A neutral Ir vacancy in IrSi (Pnma) (removed Ir referred to the pure element) was studied in RPBE on rescaled r2SCAN geometries (remark: not checked against measurements), where its formation energy equals 1.68 eV.
A neutral missing Rh atom in rhodium silicide (Pnma) (removed Rh referred to the pure element) was studied in DFT (r2SCAN) (remark: not checked against measurements), where its formation energy equals 2.95 eV.